First-principles data

Task: estimate the r2SCAN on r2SCAN+rVV10 geometries result for a freestanding (001) film of orthorhombic TiO<sub>2</sub> (brookite, space group Pbca) with a thickness of 6 cation layers (orientation given for a 9.2 × 5.4 × 5.1 Å bulk cell, each surface carrying 3 adsorbed H<sub>2</sub>O per 50 Å²) (remark: not checked against measurements; these methods wrongly put other TiO2 phases below rutile).
Answer: energy relative to the bulk rutile (P42/mnm) phase and free H2O at 0 K -23.3 meV per cation and energy of the crystal that it was cut from relative to the bulk rutile (P42/mnm) phase -28.7 meV per cation